DFT results

| Formula | Symmetry | Theory | Result |
|---|---|---|---|
| tetragonal RhIr2Pt | P4mm, No. 99 | r2SCAN | calculated E_g (with SOC) 0.00 eV |
| tetragonal MnFePd6 | P4/mmm, No. 123 | r2SCAN | Bader volume averaged over Mn sites 10.9 Å³; Bader volume averaged over Fe sites 10.7 Å³; Bader volume averaged over Pd sites 15.9 Å³ |